First-principles data

Ag2GeS2Se (Cmc2_1, #36), (100) slab, 5.9 Å film; HSE12s; electron affinity 3.8 eV
Cd5OS4 (I-4m2), (100) surface, 4.1 Å film; r2SCAN+D3(BJ) (remark: doubtful: the cells may differ in a second way, such as a distortion that only some of them made, so their differences needn't come from the stated change); electron affinity 4.1 eV
KTlO2 (R-3m, #166), (11-20) slab, 3.4 Å film; mBEEF; electron affinity 2.8 eV
CeTeCl, thin film exposing the (001) face, about 8 Å thick, with S for the outermost Te; HSE06 (remark: doubtful); electron affinity 3.8 eV
KBrF6 (potassium hexafluorobromate(V)) (R-3m, #166), (11-20) slab, 7.7 Å film; HSE06; electron affinity 3.6 eV
RbBeF3 (P2_12_12_1, #19), (001) slab, 18.8 Å film; r2SCAN; electron affinity 0.3 eV
Rb2PdI6 (rubidium hexaiodopalladate(IV)) (I4/m, #87), (101) slab, 6.3 Å film; PBEsol; electron affinity 5.1 eV
Cd4HgSe5 (R3m), (11-20) surface, 6.5 Å film; MGGAC; electron affinity 4.0 eV
CaPb2O2Cl2, neutral vacancy on the oxygen sublattice in a sheet, 35-atom cell; r2SCAN; electron affinity 3.0 eV
SnGeBi4Te8 (P2/m, #10), 2D form, 1 layer; HSE06; electron affinity 4.2 eV
GeSi5 (Pmn2_1, #31), (010) slab, 11.6 Å film, hydrogen-capped; HSE06; electron affinity 3.5 eV
YFBr2 (P63/mmc), sheet, 2 layers; r2SCAN+D3(BJ); electron affinity 3.4 eV